Formula  Space group  Method  ΔH_f [eV/atom]
Ca₄₈HfAl₁₇  No. 2  DFT-r2SCAN  -0.14
Nb₂O  No. 162  DFT-r2SCAN  -1.30